Relaxed structures from a DFT study of the Ta-terminated rock-salt TaN(111) / Al-terminated θ-CuAl2(110) junction

They can include metastable forms and reference structures, such as a clean host or a free molecule. Learned potentials proposed many of the starting structures, and made any amorphous part.

The stack (Al32Cu19N28Ta28), relaxed in r2SCAN under constraints:
107
Lattice="8.291 0 0 -4.2113 7.2174 0 0 0 35" pbc="T T F"
N 1.727 0.368 6.5
N 7.048 1.399 6.5
N 4.078 2.43 6.5
N 1.107 3.461 6.5
N -1.863 4.492 6.5
N 3.457 5.523 6.5
N 0.487 6.554 6.5
Ta 3.507 0.709 7.751
Ta 0.536 1.74 7.751
Ta 5.857 2.771 7.751
Ta 2.886 3.802 7.751
Ta -0.084 4.833 7.751
Ta -3.055 5.864 7.751
Ta 2.266 6.895 7.751
N 8.257 0.018 9.001
N 5.286 1.049 9.001
N 2.316 2.08 9.001
N -0.655 3.111 9.001
N 4.666 4.142 9.001
N 1.695 5.173 9.001
N -1.275 6.205 9.001
Ta 1.745 0.359 10.252
Ta 7.065 1.39 10.252
Ta 4.095 2.421 10.252
Ta 1.124 3.452 10.252
Ta -1.846 4.483 10.252
Ta 3.474 5.514 10.252
Ta 0.504 6.545 10.252
N 3.524 0.699 11.502
N 0.554 1.731 11.502
N 5.874 2.762 11.502
N 2.904 3.793 11.502
N -0.067 4.824 11.502
N -3.037 5.855 11.502
N 2.283 6.886 11.502
Ta 8.274 0.009 12.753
Ta 5.303 1.04 12.753
Ta 2.333 2.071 12.753
Ta -0.638 3.102 12.753
Ta 4.683 4.133 12.753
Ta 1.712 5.164 12.753
Ta -1.258 6.195 12.753
N 1.853 0.308 13.978
N 7.008 1.325 13.986
N 1.107 3.541 13.953
N -1.638 4.505 14.018
N 3.327 5.673 14.024
N 4.062 2.184 14.067
N 0.504 6.55 14.085
Ta 0.576 1.732 14.964
Ta 2.965 3.802 15.03
Ta 5.844 2.809 15.103
Ta -3.072 5.749 15.053
Ta 0.055 4.791 15.424
Ta 2.223 7.01 15.443
Ta 3.408 0.593 15.506
Al 0.587 0.203 17.129
Cu -0.757 2.431 17.187
Cu 4.607 3.982 17.17
Al 2.036 2.535 17.302
Cu 0.488 6.468 17.423
Al 2.535 5.173 17.568
Al -1.629 5.252 17.577
Al 5.038 1.633 17.652
Cu 6.835 0.245 18.611
Cu 2.719 0.44 18.569
Cu 0.471 4.135 18.592
Cu 4.669 5.913 18.916
Al 0.504 1.685 19.403
Al 4.556 3.619 19.57
Al 0.474 6.416 19.742
Al 6.045 1.61 20.68
Al 3.224 1.583 20.78
Al -0.886 4.01 20.755
Al 1.873 3.95 20.753
Al -2.189 6.357 20.841
Al 3.255 6.388 20.823
Al 0.543 1.612 22.054
Al 4.661 4.01 22.267
Al 0.446 6.387 22.31
Cu 4.675 1.593 22.904
Cu -1.539 2.772 22.91
Cu 2.561 5.199 22.91
Cu -3.678 6.442 22.936
Cu 2.589 0.42 22.967
Cu 0.507 3.968 22.95
Al 6.751 0.395 23.715
Al 2.583 2.801 23.715
Al -1.584 5.207 23.715
Al 1.197 0.44 25.064
Al 4.013 0.351 25.064
Al -0.155 2.757 25.064
Al 5.321 2.845 25.064
Al 3.969 5.163 25.064
Al 1.153 5.251 25.064
Al 6.751 0.395 26.413
Al 2.583 2.801 26.413
Al -1.584 5.207 26.413
Cu 2.605 0.395 27.205
Cu 4.667 1.598 27.205
Cu -1.562 2.801 27.205
Cu 0.499 4.004 27.205
Cu 2.561 5.207 27.205
Cu -3.668 6.41 27.205
Al 0.521 1.598 27.997
Al 4.645 4.004 27.997
Al 0.477 6.41 27.997

The stack (Al32Cu19N28Ta28), relaxed in r2SCAN under constraints:
107
Lattice="8.291 0 0 -4.2113 7.2174 0 0 0 35" pbc="T T F"
N 1.727 0.368 6.5
N 7.048 1.399 6.5
N 4.078 2.43 6.5
N 1.107 3.461 6.5
N -1.863 4.492 6.5
N 3.457 5.523 6.5
N 0.487 6.554 6.5
Ta 3.507 0.709 7.751
Ta 0.536 1.74 7.751
Ta 5.857 2.771 7.751
Ta 2.886 3.802 7.751
Ta -0.084 4.833 7.751
Ta -3.055 5.864 7.751
Ta 2.266 6.895 7.751
N 8.257 0.018 9.001
N 5.286 1.049 9.001
N 2.316 2.08 9.001
N -0.655 3.111 9.001
N 4.666 4.142 9.001
N 1.695 5.173 9.001
N -1.275 6.205 9.001
Ta 1.745 0.359 10.252
Ta 7.065 1.39 10.252
Ta 4.095 2.421 10.252
Ta 1.124 3.452 10.252
Ta -1.846 4.483 10.252
Ta 3.474 5.514 10.252
Ta 0.504 6.545 10.252
N 3.524 0.699 11.502
N 0.554 1.731 11.502
N 5.874 2.762 11.502
N 2.904 3.793 11.502
N -0.067 4.824 11.502
N -3.037 5.855 11.502
N 2.283 6.886 11.502
Ta 8.274 0.009 12.753
Ta 5.303 1.04 12.753
Ta 2.333 2.071 12.753
Ta -0.638 3.102 12.753
Ta 4.683 4.133 12.753
Ta 1.712 5.164 12.753
Ta -1.258 6.195 12.753
N 0.483 6.631 13.938
N 1.832 0.315 13.956
N 6.96 1.46 13.956
N 1.231 3.453 13.952
N 3.487 5.313 14.041
N 4.188 2.457 14.051
N -1.953 4.448 14.067
Ta 0.516 1.688 15.001
Ta -0.056 4.869 15.045
Ta 2.328 6.834 15.043
Ta 3.54 0.727 15.248
Ta -3.108 5.934 15.257
Ta 2.871 3.617 15.44
Ta 5.956 2.784 15.46
Al 0.424 3.255 17.143
Cu 0.713 6.844 17.203
Cu 1.856 1.141 17.277
Cu 4.767 4.33 17.327
Al 7.311 0.939 17.379
Al -1.446 5.691 17.49
Al 2.668 5.502 17.582
Al 4.368 1.949 17.752
Cu -1.636 3.151 18.57
Cu 2.516 3.283 18.618
Cu -3.57 6.63 18.622
Cu 0.484 4.844 18.866
Al 0.558 1.87 19.437
Al 0.689 7.112 19.612
Al 4.667 4.351 19.681
Al 3.352 1.939 20.645
Al 6.165 2.006 20.778
Al -0.924 4.447 20.828
Al 1.915 4.422 20.801
Al -2.224 6.771 20.771
Al 3.312 6.844 20.758
Al 0.542 1.983 22.069
Al 4.72 4.426 22.272
Al 0.505 6.802 22.29
Cu 2.625 0.83 22.896
Cu 4.701 2.008 22.884
Cu 0.557 4.37 22.927
Cu 2.61 5.605 22.906
Cu -3.634 6.84 22.948
Cu -1.504 3.181 22.958
Al 6.794 0.798 23.706
Al 2.627 3.204 23.706
Al -1.541 5.61 23.706
Al 1.241 0.842 25.054
Al 4.056 0.754 25.054
Al -0.111 3.16 25.054
Al 5.365 3.248 25.054
Al 4.012 5.565 25.054
Al 1.197 5.654 25.054
Al 6.794 0.798 26.404
Al 2.627 3.204 26.404
Al -1.541 5.61 26.404
Cu 2.649 0.798 27.195
Cu 4.711 2.001 27.195
Cu -1.519 3.204 27.195
Cu 0.543 4.407 27.195
Cu 2.605 5.61 27.195
Cu -3.624 6.813 27.195
Al 0.565 2.001 27.987
Al 4.689 4.407 27.987
Al 0.521 6.813 27.987

The stack (Al30Cu18N28Ta28), relaxed in r2SCAN under constraints:
104
Lattice="8.291 0 0 -4.2113 7.2174 0 0 0 35" pbc="T T F"
N 1.727 0.368 6.5
N 7.048 1.399 6.5
N 4.078 2.43 6.5
N 1.107 3.461 6.5
N -1.863 4.492 6.5
N 3.457 5.523 6.5
N 0.487 6.554 6.5
Ta 3.507 0.709 7.751
Ta 0.536 1.74 7.751
Ta 5.857 2.771 7.751
Ta 2.886 3.802 7.751
Ta -0.084 4.833 7.751
Ta -3.055 5.864 7.751
Ta 2.266 6.895 7.751
N 8.257 0.018 9.001
N 5.286 1.049 9.001
N 2.316 2.08 9.001
N -0.655 3.111 9.001
N 4.666 4.142 9.001
N 1.695 5.173 9.001
N -1.275 6.205 9.001
Ta 1.745 0.359 10.252
Ta 7.065 1.39 10.252
Ta 4.095 2.421 10.252
Ta 1.124 3.452 10.252
Ta -1.846 4.483 10.252
Ta 3.474 5.514 10.252
Ta 0.504 6.545 10.252
N 3.524 0.699 11.502
N 0.554 1.731 11.502
N 5.874 2.762 11.502
N 2.904 3.793 11.502
N -0.067 4.824 11.502
N -3.037 5.855 11.502
N 2.283 6.886 11.502
Ta 8.274 0.009 12.753
Ta 5.303 1.04 12.753
Ta 2.333 2.071 12.753
Ta -0.638 3.102 12.753
Ta 4.683 4.133 12.753
Ta 1.712 5.164 12.753
Ta -1.258 6.195 12.753
N 1.805 0.492 14.042
N 7.192 1.443 13.977
N 3.951 2.388 14.036
N 1.195 3.311 14.03
N -1.776 4.494 13.978
N 3.474 5.379 13.955
N 0.393 6.604 13.998
Ta 5.783 2.766 15.016
Ta -3.018 5.93 15.038
Ta 2.293 6.901 14.981
Ta 0.025 4.784 15.117
Ta 3.542 0.686 15.437
Ta 0.513 1.741 15.445
Ta 2.874 3.84 15.398
Cu 4.992 4.314 17.142
Al 5.918 1.193 17.23
Cu -1.087 3.354 17.213
Al -1.373 5.737 17.258
Al 3.824 6.63 17.264
Cu 1.306 5.882 17.358
Cu 1.323 3.346 17.507
Cu 1.81 0.763 17.596
Cu 3.712 2.337 17.576
Al 3.161 4.496 18.648
Al 3.957 0.172 18.724
Al -0.18 1.762 18.674
Al -2.016 4.516 19.648
Al 0.653 4.693 19.609
Al 2.275 2.212 19.836
Al 5.073 2.199 19.842
Al 2.3 6.983 19.763
Al -3.124 6.873 19.871
Al 3.668 4.604 21.229
Al -0.467 2.161 21.264
Al -0.498 7.018 21.306
Cu -0.481 4.585 21.834
Cu 5.745 3.393 21.896
Cu 1.573 5.785 21.917
Cu 1.622 0.985 21.971
Cu 3.668 2.211 21.993
Cu 3.636 6.984 21.957
Al 5.764 0.985 22.728
Al 1.597 3.391 22.728
Al -2.571 5.796 22.728
Al 3.026 0.941 24.077
Al 0.211 1.029 24.077
Al -1.141 3.346 24.077
Al 4.335 3.435 24.077
Al 0.167 5.841 24.077
Al 2.983 5.752 24.077
Al 5.764 0.985 25.426
Al 1.597 3.391 25.426
Al -2.571 5.796 25.426
Cu 1.619 0.985 26.218
Cu 3.681 2.188 26.218
Cu 5.742 3.391 26.218
Cu -0.487 4.593 26.218
Cu 1.575 5.796 26.218
Cu 3.637 6.999 26.218
Al -0.465 2.188 27.009
Al 3.659 4.593 27.009
Al -0.509 6.999 27.009

The stack (Al32Cu19N28Ta28), relaxed in r2SCAN under constraints:
107
Lattice="8.291 0 0 -4.2113 7.2174 0 0 0 35" pbc="T T F"
N 1.727 0.368 6.5
N 7.048 1.399 6.5
N 4.078 2.43 6.5
N 1.107 3.461 6.5
N -1.863 4.492 6.5
N 3.457 5.523 6.5
N 0.487 6.554 6.5
Ta 3.507 0.709 7.751
Ta 0.536 1.74 7.751
Ta 5.857 2.771 7.751
Ta 2.886 3.802 7.751
Ta -0.084 4.833 7.751
Ta -3.055 5.864 7.751
Ta 2.266 6.895 7.751
N 8.257 0.018 9.001
N 5.286 1.049 9.001
N 2.316 2.08 9.001
N -0.655 3.111 9.001
N 4.666 4.142 9.001
N 1.695 5.173 9.001
N -1.275 6.205 9.001
Ta 1.745 0.359 10.252
Ta 7.065 1.39 10.252
Ta 4.095 2.421 10.252
Ta 1.124 3.452 10.252
Ta -1.846 4.483 10.252
Ta 3.474 5.514 10.252
Ta 0.504 6.545 10.252
N 3.524 0.699 11.502
N 0.554 1.731 11.502
N 5.874 2.762 11.502
N 2.904 3.793 11.502
N -0.067 4.824 11.502
N -3.037 5.855 11.502
N 2.283 6.886 11.502
Ta 8.274 0.009 12.753
Ta 5.303 1.04 12.753
Ta 2.333 2.071 12.753
Ta -0.638 3.102 12.753
Ta 4.683 4.133 12.753
Ta 1.712 5.164 12.753
Ta -1.258 6.195 12.753
N -1.883 4.575 13.933
N 1.634 0.325 14.007
N 7.13 1.248 14.004
N 4.051 2.432 13.957
N 0.626 6.584 13.991
N 1.276 3.363 14.051
N 3.436 5.535 14.051
Ta 5.95 2.765 14.935
Ta -0.028 4.795 15.011
Ta 3.46 0.669 15.098
Ta 0.55 1.722 15.329
Ta -3.063 5.829 15.293
Ta 3.048 3.763 15.395
Ta 2.238 6.875 15.436
Al 4.942 1.816 17.123
Cu 1.641 0.132 17.301
Al -0.898 3.449 17.303
Cu 1.502 4.833 17.252
Al -0.48 6.209 17.412
Al 3.678 5.965 17.68
Al 1.746 2.46 17.768
Cu -0.402 1.257 18.399
Cu -2.482 4.974 18.549
Cu 3.675 3.634 18.572
Cu 1.584 7.108 18.567
Cu 3.561 1.095 18.881
Al 5.869 2.505 19.456
Al 1.589 4.797 19.638
Al 1.51 0.017 19.681
Al 7.201 0.029 20.714
Al 0.195 2.476 20.698
Al -1.177 4.818 20.747
Al 4.335 4.91 20.71
Al 2.963 2.49 20.778
Al 0.256 7.186 20.794
Al 5.785 2.467 22.078
Al 1.606 0.043 22.303
Al 1.605 4.874 22.272
Cu 5.784 0.077 22.914
Cu -0.465 1.276 22.906
Cu 1.613 2.464 22.892
Cu 3.698 3.649 22.904
Cu -2.555 4.842 22.907
Cu -0.5 6.072 22.899
Al 3.697 1.261 23.694
Al -0.47 3.667 23.694
Al 3.654 6.073 23.694
Al 0.96 1.217 25.043
Al 6.435 1.306 25.043
Al 5.083 3.623 25.043
Al 2.268 3.711 25.043
Al 0.916 6.029 25.043
Al -1.9 6.117 25.043
Al 3.697 1.261 26.392
Al -0.47 3.667 26.392
Al 3.654 6.073 26.392
Cu 5.781 0.059 27.184
Cu -0.448 1.261 27.184
Cu 1.614 2.464 27.184
Cu 3.676 3.667 27.184
Cu -2.554 4.87 27.184
Cu -0.492 6.073 27.184
Al 1.636 0.059 27.976
Al 5.759 2.464 27.976
Al 1.592 4.87 27.976

The stack (Al30Cu18N28Ta28), relaxed in r2SCAN under constraints:
104
Lattice="8.291 0 0 -4.2113 7.2174 0 0 0 35" pbc="T T F"
N 1.727 0.368 6.5
N 7.048 1.399 6.5
N 4.078 2.43 6.5
N 1.107 3.461 6.5
N -1.863 4.492 6.5
N 3.457 5.523 6.5
N 0.487 6.554 6.5
Ta 3.507 0.709 7.751
Ta 0.536 1.74 7.751
Ta 5.857 2.771 7.751
Ta 2.886 3.802 7.751
Ta -0.084 4.833 7.751
Ta -3.055 5.864 7.751
Ta 2.266 6.895 7.751
N 8.257 0.018 9.001
N 5.286 1.049 9.001
N 2.316 2.08 9.001
N -0.655 3.111 9.001
N 4.666 4.142 9.001
N 1.695 5.173 9.001
N -1.275 6.205 9.001
Ta 1.745 0.359 10.252
Ta 7.065 1.39 10.252
Ta 4.095 2.421 10.252
Ta 1.124 3.452 10.252
Ta -1.846 4.483 10.252
Ta 3.474 5.514 10.252
Ta 0.504 6.545 10.252
N 3.524 0.699 11.502
N 0.554 1.731 11.502
N 5.874 2.762 11.502
N 2.904 3.793 11.502
N -0.067 4.824 11.502
N -3.037 5.855 11.502
N 2.283 6.886 11.502
Ta 8.274 0.009 12.753
Ta 5.303 1.04 12.753
Ta 2.333 2.071 12.753
Ta -0.638 3.102 12.753
Ta 4.683 4.133 12.753
Ta 1.712 5.164 12.753
Ta -1.258 6.195 12.753
N -1.896 4.328 13.948
N 1.91 0.466 13.987
N 6.965 1.365 13.971
N 4.131 2.403 14.032
N 1.232 3.431 13.994
N 3.42 5.458 13.996
N 0.498 6.705 14.074
Ta -2.996 5.895 14.938
Ta -0.077 4.83 14.97
Ta 0.476 1.711 15.072
Ta 5.888 2.723 15.339
Ta 2.915 3.777 15.331
Ta 2.285 6.875 15.297
Ta 3.513 0.826 15.534
Al 1.016 0.067 17.221
Al 5.015 4.681 17.291
Al 1.192 4.875 17.283
Cu 7.24 1.285 17.419
Cu -1.134 5.907 17.355
Cu 1.162 2.43 17.559
Cu 0.961 7.203 17.636
Cu 5.048 2.344 17.754
Cu 3.078 3.649 18.031
Al -1.023 3.565 18.317
Al 3.106 1.08 18.572
Al 3.069 6.17 18.584
Al 0.387 1.196 19.746
Al -2.465 6.013 19.745
Al 5.914 1.158 19.811
Al 0.286 5.998 19.792
Al 4.516 3.511 19.949
Al 1.612 3.674 19.918
Al -1.037 3.614 21.062
Al 3.09 1.155 21.229
Al 3.07 6.015 21.221
Cu 7.258 1.211 21.938
Cu 1.016 2.384 21.941
Cu 5.166 4.811 21.919
Cu -1.062 5.982 21.948
Cu 3.092 3.589 21.982
Cu 0.992 7.207 21.965
Al 5.181 2.392 22.729
Al 1.014 4.798 22.729
Al -3.154 7.204 22.729
Al 3.795 0.03 24.078
Al 2.443 2.348 24.078
Al -0.372 2.436 24.078
Al -1.724 4.754 24.078
Al 3.751 4.842 24.078
Al 2.399 7.159 24.078
Al 5.181 2.392 25.427
Al 1.014 4.798 25.427
Al -3.154 7.204 25.427
Cu 7.265 1.189 26.219
Cu 1.036 2.392 26.219
Cu 3.097 3.595 26.219
Cu 5.159 4.798 26.219
Cu -1.07 6.001 26.219
Cu 0.992 7.204 26.219
Al 3.119 1.189 27.011
Al -1.048 3.595 27.011
Al 3.075 6.001 27.011

The stack (Al32Cu19N28Ta28), relaxed in r2SCAN under constraints:
107
Lattice="8.291 0 0 -4.2113 7.2174 0 0 0 35" pbc="T T F"
N 1.727 0.368 6.5
N 7.048 1.399 6.5
N 4.078 2.43 6.5
N 1.107 3.461 6.5
N -1.863 4.492 6.5
N 3.457 5.523 6.5
N 0.487 6.554 6.5
Ta 3.507 0.709 7.751
Ta 0.536 1.74 7.751
Ta 5.857 2.771 7.751
Ta 2.886 3.802 7.751
Ta -0.084 4.833 7.751
Ta -3.055 5.864 7.751
Ta 2.266 6.895 7.751
N 8.257 0.018 9.001
N 5.286 1.049 9.001
N 2.316 2.08 9.001
N -0.655 3.111 9.001
N 4.666 4.142 9.001
N 1.695 5.173 9.001
N -1.275 6.205 9.001
Ta 1.745 0.359 10.252
Ta 7.065 1.39 10.252
Ta 4.095 2.421 10.252
Ta 1.124 3.452 10.252
Ta -1.846 4.483 10.252
Ta 3.474 5.514 10.252
Ta 0.504 6.545 10.252
N 3.524 0.699 11.502
N 0.554 1.731 11.502
N 5.874 2.762 11.502
N 2.904 3.793 11.502
N -0.067 4.824 11.502
N -3.037 5.855 11.502
N 2.283 6.886 11.502
Ta 8.274 0.009 12.753
Ta 5.303 1.04 12.753
Ta 2.333 2.071 12.753
Ta -0.638 3.102 12.753
Ta 4.683 4.133 12.753
Ta 1.712 5.164 12.753
Ta -1.258 6.195 12.753
N 4.166 2.379 13.946
N 7.121 1.258 14.015
N 1.1 3.367 13.952
N -1.967 4.568 13.972
N 3.511 5.612 14.039
N 0.699 6.609 13.997
N 1.613 0.341 14.086
Ta 2.934 3.771 15.027
Ta -0.111 4.915 14.983
Ta 3.487 0.66 15.062
Ta 5.937 2.758 15.072
Ta 0.455 1.844 15.395
Ta -3.059 5.84 15.441
Ta 2.394 6.906 15.448
Al 1.414 4.455 17.095
Cu 2.512 1.945 17.228
Cu -1.227 3.977 17.248
Al 4.543 3.346 17.359
Al -1.106 6.404 17.389
Al 6.616 1.577 17.575
Al 0.568 0.246 17.674
Cu 4.619 0.609 18.626
Cu 0.462 2.601 18.64
Cu 4.958 5.323 18.701
Cu 2.733 3.925 18.969
Cu 0.364 5.202 19.034
Al 2.568 6.462 19.178
Al 2.522 1.505 19.659
Al -1.581 3.787 19.67
Al 5.479 1.608 20.818
Al -0.076 1.555 20.882
Al 1.262 3.984 20.93
Al 4.191 3.997 20.879
Al -2.912 6.487 20.867
Al -0.187 6.567 20.883
Al 2.704 6.515 22.025
Al 2.72 1.642 22.341
Al -1.464 4.041 22.377
Cu 4.829 0.428 22.987
Cu 6.869 1.63 23.034
Cu 0.639 2.849 23.021
Cu 2.685 4.1 23.004
Cu 4.729 5.276 22.994
Cu -1.474 6.449 23.026
Al 0.655 0.448 23.79
Al 4.779 2.853 23.79
Al 0.611 5.259 23.79
Al 6.208 0.403 25.139
Al 3.393 0.492 25.139
Al 2.041 2.809 25.139
Al -0.775 2.898 25.139
Al -2.127 5.215 25.139
Al 3.349 5.303 25.139
Al 0.655 0.448 26.488
Al 4.779 2.853 26.488
Al 0.611 5.259 26.488
Cu 4.801 0.448 27.28
Cu 6.862 1.651 27.28
Cu 0.633 2.853 27.28
Cu 2.695 4.056 27.28
Cu 4.757 5.259 27.28
Cu -1.473 6.462 27.28
Al 2.717 1.651 28.072
Al -1.451 4.056 28.072
Al 2.673 6.462 28.072
